DFT results

Compound; System; Method; Remark; ⁸⁹Y principal hyperfine coupling constant (smallest in magnitude) [MHz]; Intermediate-magnitude principal component of A(⁸⁹Y) [MHz]; Yttrium-89 principal hyperfine coupling of greatest magnitude [MHz]
cubic O3Y2; oxygen divacancy, charge -1, spin 1/2, about C2 symmetry, nucleus: Y with 5 O at 2.28 to 2.31 Å, 3.96 Å from the atom with the most spin, mean of 2 alike; HSE; "hardly checked against measurements for such a metal; the orbital term is left out, and may be large; the isotropic part lacks core polarization"; -36.1; -37.9; -43.2